{"formula": "rhombohedral La6O12W", "sg": "R-3, no. 148", "xc": "r2SCAN", "compression modulus [GPa]": 131}
{"formula": "orthorhombic GaMgZn2", "sg": "Cmcm, no. 63", "xc": "r2SCAN", "compression modulus [GPa]": 72}
{"formula": "cubic Al4HfTa", "sg": "F-43m, no. 216", "xc": "r2SCAN", "compression modulus [GPa]": 143}
{"formula": "orthorhombic AuBaGa2In", "sg": "Imm2, no. 44", "xc": "r2SCAN", "compression modulus [GPa]": 59}